Simulation summary

amorphous InGaZnO$_{4}$ with a low mass density of 4.75 g cm⁻³, Ga atom (neighbours O at 1.81, 1.87 and 1.87 Å; H at 1.61 Å; nearest metal Zn at 3.03 Å; 1.61 Å from the defect) at an O vacancy holding one H (charge -1; as H on metal; the missing O was bonded to 2 Ga and 1 Zn; nearest metals Zn at 1.7 Å, Ga at 1.7 Å, Ga at 2.9 Å, Ga at 3.5 Å and In at 3.8 Å) by r2SCAN (remark: such values missed their lab check; a learned potential made the glass; metals trap two of the electrons, and in HSE06 such forms are almost never as stable as charge +1) → quadrupole coupling C_Q of ⁷¹Ga 10.9 MHz, field-gradient asymmetry η 0.80